Simulation summary

1. alpha-quartz SiO2 (No. 154), Na interstitial (Na_i), q = +1, C1 with pseudo-C2 symmetry: RPBE at r²SCAN's lattice average Na–O bond length over 2 bonds to the defect Na 2.175 Å